First-principles data

Task: estimate the PET-OMat-S (machine-learned potential) result for Al5Cu2Ni2Rh (space group No. 99).
Answer: lowest optical phonon at the zone centre (negative if imaginary) 78.95 cm⁻¹

Q: What does PBEsol+DMFT give for PdPt5 (space group No. 123)?
A: The computed band gap is 0.00 eV.

Task: estimate the HLE16 result for TlCs2Cl5 (space group No. 107).
Answer: mean electronic relative permittivity 2.267 and long-wavelength refractive index (mean over directions) 1.506

Q: What does BLYP give for Rh2MnMg (space group No. 225) (remark: not the ground state)?
A: The formation energy is -0.45 eV per atom.

Task: estimate the DFT (PBEsol) result for Eu2O2Se (space group No. 164) (uniaxially strained by +1.5% along [11-20]).
Answer: volume 18.1 Å³ per atom

Task: estimate the r2SCAN+rVV10 result for PbC2O4 (space group C2/c) (-0.8% biaxial strain in the (010) plane) (remark: doubtful).
Answer: hole mass (harmonic mean over directions) 1.690 m_e

Q: What does DFT (PBEsol) give for Co7Ti (space group No. 187) (remark: doubtful)?
A: The lattice constant a is 4.976 Å, the lattice constant c is 4.016 Å, the density is 8.876 g/cm³, the mean distance to the nearest neighbour is 2.441 Å, the shortest distance from Co to its first shell of neighbours is 2.401 Å and the longest distance from Co to its first shell of neighbours is 2.575 Å.

Q: What does TASK give for Li4SnS4 (space group I-42m) (remark: doubtful)?
A: The hole mass (harmonic mean over directions) is 0.933 m_e.

Q: What does vdW-DF give for Al2WTi2 (space group No. 12) (external pressure of 5 GPa)?
A: The density of states within about 0.2 eV of the Fermi level is 0.692 states/eV per atom.

Q: What does HSE06 hybrid DFT give for CuTmGe (space group No. 186) (uniaxially strained by +1.2% along [11-20])?
A: The density of states within about 0.2 eV of the Fermi level is 0.137 states/eV per atom, the spin polarisation near the Fermi level is 12.06 % and the largest spin moment on one atom is 2.007 μB.

Task: estimate the r2SCAN meta-GGA result for Ga2Cr2Y (space group No. 139) (remark: doubtful: it includes the strain energy of another functional's geometry).
Answer: formation energy -0.30 eV per atom

Task: estimate the revPBE0 result for chalcopyrite-type ZnSiP2 (-2.4% isotropic strain within the (110) plane).
Answer: computed band gap 2.38 eV
When unstrained ZnSiP2 (I-42d) is measured, the band gap is 2.14 eV (124 K, pseudodirect or indirect, weak, E perpendicular to c, possibly defect-related, absorption).